DFT results

CHCHCHCHCHC(a) → CHCCHCHCHC(a) + H(a) on the Pt(111) facet; rev-vdW-DF2 (remark: this method missed its lab check); Ea from the adsorbed reactant: 0.91 eV
SiClCH3* → SiCH3* + Cl* on Si-terminated HfSi(210) (b < c < a); rev-vdW-DF2 (remark: this method missed its lab check; the saddle has no imaginary mode on a rigid slab; the top lies below the separated reactants or products); Ea from the adsorbed reactant: 0.08 eV